Calculated properties

Compound & Space group & Method & Average layer-to-layer distance [Å] \\
\hline
alpha-Pb$_3$SO$_6$ & - & rev-vdW-DF2 & 7.929 \\
MnSSe & No. 10 & rev-vdW-DF2 & 5.635 \\